Crystal & Space group & System & Functional & Remark & me* [mₑ] \\
\hline
Nb2Co2GaSb & I-42d, no. 122 & - & r2SCAN meta-GGA & doubtful & 0.30 \\
Cs2PdH2 & Pnnm, no. 58 & - & mTASK & - & 0.86 \\
KNaCa2Br6 & R3, no. 146 & - & DFT-LDA & - & 0.33 \\
Mg3Se2S & Pm, no. 6 & - & r2SCAN meta-GGA & - & 0.24 \\
NaAuCo2O4 & C2/m, no. 12 & - & r2SCAN meta-GGA & doubtful & 0.71 \\
HgVO3 & P-1, no. 2 & sheet, 2 layers & rVV10 & doubtful & 1.68 \\
In4S3Se3 & Pm, no. 6 & sheet, 1 layer & rVV10 & doubtful: the gap is so narrow that the bands may be inverted & 0.19 \\
Ba3Sr2CaO6 & P-62m, no. 189 & - & GGA-PBEsol & - & 0.63 \\